First-principles data

We ran DFT-r2SCAN on Na₃Ni₃MnO₈ [R-3m] and found that its largest spin moment on one atom is 2.890 μB.
When Na₂CoRuO₄ [C2/m] ((100) in-plane biaxial strain of +2.4%) is calculated with PET-OMat-S (machine-learned potential), the volume is 11 Å³/atom.
When Cs₂YAsSe [P-6m2] is calculated with SCAN (remark: doubtful: it includes the strain energy of another functional's geometry), the formation energy is -0.8 eV/atom.
When a sheet of NbWTe4 (+3% uniaxial strain in its plane, at right angles to a shortest lattice vector) is calculated with DFT-PBEsol, the computed band gap is 0.0 eV.
We ran PBE+D3(BJ) on TaW₂MoSe₈ [P3m1] ((0001) in-plane biaxial strain of -1.2%) and found that its lattice constant a is 3.278 Å, its lattice constant c is 25.53 Å, its density is 8.922 g/cm³, its mean distance to the nearest neighbour is 2.541 Å, its shortest distance from Se to its first shell of neighbours is 2.527 Å and its longest distance from Se to its first shell of neighbours is 2.568 Å.
When Cd₅S₃Te₂ [I-4m2] is calculated with PET-OMat-S (machine-learned potential), the formation energy is -0.5 eV/atom.
When Cu₂Ga₃Al₃ [P-4m2] (pressure: 20 GPa) is calculated with DFT-PBEsol, the computed band gap is 0.0 eV.
We ran GFN1-xTB (tight binding) on Ga₅AlN₆ [Cm] ((001) in-plane biaxial strain of -2.4%) and found that its energy relative to the unstrained cell is 8.337 meV/atom and its mean in-plane stress, positive in tension is -4.440 GPa.
When Ba2OCl2 [Ibam] is calculated with PBE0@PBE, the computed band gap is 5.4 eV.
When NaLaTa2O7 [P4/mmm] is calculated with HSE06@PBE, the computed smallest direct gap is 4.280 eV.
When MgGeN₂ [R3m] ((0001) in-plane biaxial strain of +2%) is calculated with PET-OMAD-S (machine-learned potential), the energy relative to the unstrained cell is 9.449 meV/atom and the mean in-plane stress, positive in tension is 5.995 GPa.
When Co₂Ni₃Cu₃ [P4mm] is calculated with DFT-PBEsol, the spin polarisation near the Fermi level is -65.19 % and the largest spin moment on one atom is 1.590 μB.
We ran optB86b-vdW on Ni5Ge3 [C2/c] (-3% biaxial strain in the (100) plane, other dimensions held) and found that its computed band gap is 0.0 eV.
When matlockite-type SrFBr [P4/nmm] is calculated with DFT-PBEsol, the mean electron effective mass is 0.50 m_e.
When NbTi₃C₄ [R-3m] is calculated with MACE-MPA-0 (machine-learned potential), the bulk modulus is 281 GPa.
Measurements on unstrained CsTlCl3 (double perovskite) find a band gap of 2.5 eV (indirect). We ran DFT-PBEsol on CsTlCl₃ [Fm-3m] ((001) in-plane biaxial strain of -2%) and found that its computed band gap is 0.5 eV.